| compound | space group | functional | remark | result | experiment |
|---|---|---|---|---|---|
| CaTi2Rh3 | P4/mmm | DFT-PBEsol | - | net magnetization 0.00 μB/atom | - |
| Ga3SiCN3 | Pmn21, No. 31 | hybrid DFT (HSE06) | - | calculated electronic band gap 3.51 eV | - |
| BaSeF6 | R-3m, No. 166 | hybrid DFT (HSE06) | - | calculated Eg^dir 5.57 eV; calculated band gap including spin-orbit coupling 5.37 eV | - |
| CoSn | P6/mmm, No. 191 | DFT (r2SCAN) | - | enthalpy of formation 0.06 eV/atom | formation enthalpy = -7 kcal/mol (298 K) |
| Mn7ZnN2(001) | P4/mmm, No. 123 | r²SCAN+rVV10 | - | γ_surf 1.61 J/m^2 | - |
| Cr3GeC(130) | Cmcm, No. 63 | BEEF-vdW, on RPBE's structures | - | energy of adsorption Ead of hydrogen at the BEEF-vdW level -0.56 eV | - |
| SnIrSe | P21/c, No. 14 | r²SCAN+rVV10 | - | volume 20.1 A^3/atom | - |
| Ba3IrO5 | P4/mmm, No. 123 | DFT (r2SCAN) | the magnetic order is undecided | net magnetization 0.10 μB/atom | - |